Zr substituting for Y in YCo2Ga2 in Cmme (1 in 6) was studied in vdW-DF-cx (remark: doubtful: it includes the strain energy of another functional's geometry), where its substitution energy equals 0.73 eV.
Within DFT (LDA), substitutional Sb on the Sn site in a sheet of GeSe4Sn (1 in 4) (remark: doubtful: it includes the strain energy of another functional's geometry) is found to have a substitution energy of 0.46 eV.
Within DFT (r2SCAN), substitutional Al on the Ge site (4-fold site) in Co4GaGe3Y2 in C222, No. 21 (1 in 9) is found to have a substitution energy of 0.10 eV.
Substitutional Pb on the Ga site in Ga4InSb5 in I-4, No. 82 (1 in 12) was studied in r2SCAN+rVV10 (remark: doubtful: it includes the strain energy of another functional's geometry), where its substitution energy equals 1.33 eV.
Pd substituting for Pt (next to 1 Au and 11 Pt) in Pt8Au in I4/mmm (1 in 24) was studied in r2SCAN+SOC (remark: doubtful: it includes the strain energy of another functional's geometry), where its substitution energy equals -0.15 eV.
Within BEEF-vdW, substitutional Ta on the vanadium site in AlPd9V2 in P4/mmm, No. 123 (1 in 8) (remark: doubtful: it includes the strain energy of another functional's geometry) is found to have a substitution energy of -1.06 eV.
Within AM05, substitutional Sn on the Ge site (site 1 of 3) in Ca2Ge4Ir3Ni in C222, No. 21 (1 in 12) (remark: doubtful: it includes the strain energy of another functional's geometry) is found to have a substitution energy of 0.53 eV.
Substitutional Mg on the Ag site in AgS3Ta in Cmcm, No. 63 (1 in 6) was studied in r2SCAN+SOC (remark: doubtful: it includes the strain energy of another functional's geometry), where its substitution energy equals -1.71 eV.
Within WC, substitutional Ag on the Mg site in Fe4MgTi in F-43m, No. 216 (1 in 4) (remark: doubtful: it includes the strain energy of another functional's geometry) is found to have a substitution energy of 0.68 eV.
Within DFT (r2SCAN), substitutional F on the B site in AlB2 in P6/mmm, No. 191 (1 in 36) (remark: doubtful) is found to have a substitution energy of 1.07 eV.
Within DFT (PBEsol), Na substituting for Sr in Sr2PdGa10 in I4/mmm (1 in 4) (remark: doubtful: it relaxed to a cell whose proportions differ from the given one's by over 8%) is found to have a substitution energy of 1.69 eV.
Substitutional I on the S site (site 2 of 3) in NaP2S6Sc in Fdd2, No. 43 (1 in 24) was studied in r2SCAN+D3(BJ), where its substitution energy equals 1.08 eV.